DFT results

- PtNO₂F₆ (Cmmm), at 3 GPa: rVV10 density of states within about 0.2 eV of the Fermi level 0.635 states/eV per atom, spin polarisation near the Fermi level -73.17 %, largest spin moment on one atom 0.397 μB
- ScTaP₂ (I4₁/amd): HSE density of states within about 0.2 eV of the Fermi level 0.382 states/eV per atom
- HfSn₂Se₆ (R3̄), at 2 GPa: rVV10 density of states within about 0.2 eV of the Fermi level 0.314 states/eV per atom
- PtPdGe₄ (P4/mmm), lattice fixed to that of PtPdSn₄: HSE density of states within about 0.2 eV of the Fermi level 0.436 states/eV per atom